DFT results

Within r2SCAN, ZrYAs (I4/mmm, No. 139) is found to have a permittivity at 633 nm (ε1) of 1.7 and a permittivity at 633 nm (ε2) of 14. Mg6Pt2Ag (P-3m1) was studied in r2SCAN, where its permittivity at 633 nm (ε1) equals -8.9 and its permittivity at 633 nm (ε2) equals 13. ZnAuNi$_6$N$_2$ (Fm-3m, No. 225) was studied in r2SCAN, where its permittivity at 633 nm (ε1) equals 1.2 and its permittivity at 633 nm (ε2) equals 8.3. Sn$_2$Au$_4$MgCa (R-3m, No. 166) was studied in r2SCAN, where its permittivity at 633 nm (ε1) equals -13 and its permittivity at 633 nm (ε2) equals 20.